First-principles data

[DFT-LDA] NbNiSn (F-43m, no. 216): electronic DOS in a window of about ±0.2 eV centered on the Fermi energy = 1.215 states/eV per atom, average Fermi velocity = 2.348 10⁵ m/s
[DFT (PBEsol)] CaMg2CdO4 (Cmmm), +3% biaxial strain in the (001) plane, other dimensions held (remark: without LO-TO splitting): ω_max(Γ) = 523 cm⁻¹
[TPSS] δ′-NbN, under uniaxial strain of +0.75% in the [1-100] direction: electronic DOS in a window of about ±0.2 eV centered on the Fermi energy = 0.203 states/eV per atom, average Fermi velocity = 4.425 10⁵ m/s
[PET-OMAD-S (machine-learned potential)] SrTaIr (P4/nmm, no. 129): cell volume per atom = 25 Å^3/atom
[DFT-LDA] Zr2GaN (C2/m, no. 12): electronic DOS in a window of about ±0.4 eV centered on the Fermi energy = 0.381 states/eV per atom
[GFN1-xTB (tight binding)] Sn6SiC (P3m1), +0.75% biaxial strain in the (0001) plane: min. optical phonon freq. at Γ (imag. as negative) = -34.15 cm⁻¹
[HISS] Hf2GaC (R-3m), +0.75% uniaxial strain along [11-20]: calculated band gap Eg = 0.0 eV
[HSE06 hybrid DFT] ordered In0.8Ga0.2P (I-4, no. 82), under uniaxial strain of -4.5% in the [100] direction: cell volume per atom = 24 Å^3/atom